DFT results

Crystal	Space group	Case	Theory	Remark	Result	measured
GaSeS	P1	-	DFT (PBEsol)	doubtful	mean electronic relative permittivity 8.804; long-wavelength refractive index (mean over directions) 2.967	-
Ca<sub>2</sub>MoO<sub>5</sub>	C2	-0.75% (001) biaxial strain	SevenNet-0 (machine-learned potential)	-	volume 15.4 Å³/atom	-
ReSnTeS2Se	Cm	-3% biaxial strain in the (010) plane	r2SCAN meta-GGA	-	density of states within about 0.4 eV of the Fermi level 0.378 states/eV per atom; energy relative to the unstrained cell 11.35 meV/atom; mean in-plane stress, positive in tension -2.580 GPa	-
scheelite-type zirconium orthosilicate	-	12 GPa	DFT (PBEsol)	-	onset of strong absorption (10 per μm) 4.621 eV; reflectance at 589 nm 14.05 %; refractive index at 589 nm 2.200; extinction coefficient at 589 nm 0.000; refractive index at 193 nm 2.704; extinction coefficient at 193 nm 0.595	ZrSiO4 (phase not stated) at ambient pressure: refractive index = 1.94
Y<sub>2</sub>In<sub>2</sub>SeS<sub>5</sub>	Cm	-	r2SCAN+D3(BJ)	-	formation energy -1.57 eV/atom	-
Fe11Si	Cmmm	no spin	PBEsol+SOC	-	density of states within about 0.4 eV of the Fermi level 1.584 states/eV per atom; energy relative to the ferromagnetic start 79.76 meV per Fe atom	-
SiTe	Cmc21	started as Cmc21	r2SCAN+rVV10	-	lattice constant a 3.842 Å; lattice constant b 14.71 Å; lattice constant c 4.066 Å; density 4.500 g/cm³; mean distance to the nearest neighbour 2.453 Å; shortest distance from Si to another atom 2.368 Å	-
Sr<sub>2</sub>BaBN<sub>3</sub>	P4/mmm	-	DFT (PBEsol)	-	formation energy -0.93 eV/atom	-